Calculated properties

* (11-20)-oriented trigonal InAlAsSb surface (space group P3m1), 6.4 Å film: DFT-PBEsol E_vac − E_CBM 4.60 eV
* monoclinic Ta3NbN4 (space group Pm): DFT-PBEsol (remark: doubtful: it includes the strain energy of another functional's geometry) enthalpy of formation -0.95 eV/atom